[TASK] Zn_Hf defect near the interface between amorphous HfO₂ and the amorphous InGaZn₄O₇ beneath it, 2.5 Å from interface 1 in a-HfO₂, coordinated by 7 O (remark: one site in one model; a metastable level in HSE06; involves a charge at which the stack's own anions bond to each other; not converged with the cell's size; the same calculation in HSE06 missed its lab check): thermodynamic transition level ε(+2/+1) relative to the valence band maximum of amorphous InGaZn₄O₇ = 0.93 eV
[DFT-HSE06] substitutional C on an O site with added H near the amorphous Al₂O₃/amorphous InGaZn₄O₇ interface, a-InGaZn₄O₇ side of interface 1, d = 6.6 Å (remark: one site in one model; the glass itself may hold the carrier; the passivant doesn't stay bonded at the defect; includes a wider rearrangement of the stack; an unsure charge correction; its depth differs with its charge; this method missed its lab check): thermodynamic transition level ε(+7/+5) relative to the valence band maximum of amorphous InGaZn₄O₇ = 1.87 eV, thermodynamic transition level ε(+5/+3) relative to the valence band maximum of amorphous InGaZn₄O₇ = 2.28 eV